- Ga2InLuN4 [P3m1]: PET-OMat-S (machine-learned potential) (remark: without LO-TO splitting) maximum zone-center phonon frequency (no LO-TO splitting) 636 cm⁻¹
- Co2AuAgSr2Si4 [C222]: rev-vdW-DF2 magnetic moment per atom 0.2 Bohr magnetons per atom